Simulation summary

According to B2GP-PLYP-D3(BJ)//ωB97X-D3(BJ), the gas-phase dissociative ionization e⁻ + In(OiPr) → In⁺ + OiPr + 2 e⁻ (remark: not checked against measurements) has a thermochemical threshold energy at 0 K of 9.33 eV.

According to DD-PBE0, a peroxy linkage formed by self-trapped holes (charge state +2) in an amorphous oxide of In and Ga in the atomic ratio 2:1 (mean across valence-band-edge sites, εF at the CBM, defect-free film as reference) (remark: a learned potential made the glass; not checked against measurements, and a related check on crystals missed) has a formation energy (charge +2) of 3.25 eV.

At the PBE0-D3(BJ)/SMD//B3LYP-D4 with 12 explicit outer waters level, the aqueous half-reaction [VO2Cl2]⁻ + H2O + H⁺ + e⁻ ⇌ [VOCl2(OH)(H2O)]⁻ (remark: the method's mean absolute error on like measurements is 0.19 V) shows a standard reduction potential vs SHE of 0.93 V.

According to r²SCAN+rVV10, a regular Si-O bond near the interface of amorphous SiO2 on amorphous InGaZnO4 (model 2) (0.8 Å into the amorphous SiO2 from interface 2, total charge 0, reaction: Si-O + H2O → Si-OH + H-O) (remark: one path at one site in one model; an end point may not be fully relaxed; more than one step, with one saddle converged; not checked against measurements) has a forward barrier of 1.10 eV.

At the PBE0-D3(BJ) on r²SCAN+rVV10 geometries level, the reaction Si-Si + HF → Si-F + H-Si of one molecule with one Si-Si bond in silicon-rich hydrogenated amorphous silicon nitride (SiN:H) with 13% H (modelled as Si52N56H16) (at one 2.56 Å bond picked for a low transition state, with the attacked Si bonded to 1 H, 2 N and 1 Si, and the leaving Si to 1 N and 3 Si at angles of 89°, 118° and 126° to the bond) (remark: the glass is a bond-switching model; the highest of 4 saddles; a higher saddle may lie on the way) shows a calculated gap of the cell at Γ (at the transition state) of 4.00 eV.

At the TASK level, W_Ga point defect close to the interface of amorphous HfO₂ on amorphous InGa₃Zn₂O₈ (in the amorphous InGa₃Zn₂O₈, 1.5 Å away from interface 1) (remark: one site in one model; the glass itself may hold the carrier; includes a wider rearrangement of the stack; the same calculation in HSE06 missed its lab check) shows a transition level above valence band of amorphous InGa3Zn2O8 (+3/+2) of 2.54 eV.

At the RPBE level, pseudomorphic Co on Mo(110) (remark: the same calculation in r2SCAN+rVV10 missed its lab check on wetting; a layer relaxed to another structure in this method) shows an energy per atom to bury the first monolayer under the substrate's top layer of 0.52 eV.

According to harmonic transition-state theory on r²SCAN+rVV10//rev-vdW-DF2, the reaction TiCpCl3* → TiCpCl2* + Cl* on Si-terminated C54-TiSi2(111) precovered with 18.4 Si per nm² (lateral cell area: 1.36 nm²) (remark: the same calculation in rev-vdW-DF2 missed its lab check on clean surfaces' barriers; the surface itself rearranges; the layer rearranges into a lower form than its reference; an adsorbed state may be short-lived; the layer is metastable; only an estimate, as no saddle converged; may be too fast, as any rise to the separated fragments isn't counted; a reactant or product has no intact minimum) has a log10 of the backward rate constant in s⁻¹ (300 °C, per site at unit coverages) of 0.7.

At the rev-vdW-DF2 level, the band of the rock of CH3 bonded to O (4 modes per cell) at the reacting site after the step Si-H* + Si(nPr)(OMe)3 → Si-Si(nPr)(OMe)2* + MeOH on H/Si(100)-(2×1) at 1 ML coverage (one H on each dimerized Si) (A_cell = 1.2 nm²) (remark: the product may have lower forms) shows a harmonic wavenumber (intensity-weighted mean) of 1158 cm-1.

According to transition-state theory on ωB97M-V//r²SCAN+rVV10, the reaction O-SiMe3* + WF6 → O-WF5* + SiMe3F (inhibitor's displacement; following O-H* + SiMe3(NMe2) → O-SiMe3* + HNMe2; the grafted Si is bonded to one O of the surface) on alpha-cristobalite SiO₂ (101) surface, single silanol coverage 4.9 /nm² (lateral cell area of 1.63 nm²) (remark: not checked against measurements; a higher saddle may lie on the way) has a log10 of the rate of crossing the barrier in s⁻¹ (from the gas at 1 Torr, per free site, 100 °C) of -18.5, a log10 of the rate of crossing the barrier in s⁻¹ (from the gas at 1 Torr, per free site, 200 °C) of -14.8, a log10 of the rate of crossing the barrier in s⁻¹ (from the gas at 1 Torr, per free site, 300 °C) of -12.4, a log10 of the rate of crossing the barrier in s⁻¹ (from the gas at 1 Torr, per free site, 400 °C) of -10.6, a log10 of the rate constant of crossing the barrier in s⁻¹ (from the adsorbed state, 100 °C) of -12.5 and a log10 of the rate constant of crossing the barrier in s⁻¹ (from the adsorbed state, 200 °C) of -7.8.

According to ωB97M-V//ωB97X-D3(BJ), the product complex of the gas-phase reaction Ru(C2H5)Cp(CO)2 + Si(O)(OSiH3)3 → Ru(CH3CH)Cp(CO)2 + Si(OH)(OSiH3)3 (doublet; second reactant: a molecular model of a non-bridging oxygen, which is an Si-O radical; surface modeled: silica) (remark: not checked against measurements) has an enthalpy at 298 K relative to the separated reactants of -152.5 kJ/mol.

At the PBE0-D3(BJ)//ωB97X-D3(BJ) level, the gas-phase dissociative electron attachment e⁻ + GaH(NMe2) → GaH + NMe2⁻ (remark: not checked against measurements) shows a thermochemical threshold energy at 0 K of 1.23 eV.